A surface O atom (bonded to Ga, and to Mo of the adsorbate; level with the adsorbate-free surface's top heavy atom) beside the adsorbed product of the step O-H* + MoO2Cl2 → O-MoO2Cl* + HCl on amorphous InGaZnO4 with 6.9 OH groups/nm² (adsorbed at a surface density of 0.86 × 10¹⁴ per cm²) was studied in r2SCAN+rVV10 (remark: one small patch, and a learned potential made the glass; the surface is metastable, as it has a lower form; the product may have lower forms), where its length of the O–Ga bond equals 1.82 Å and its length of the O-Mo bond to the adsorbed species equals 1.83 Å.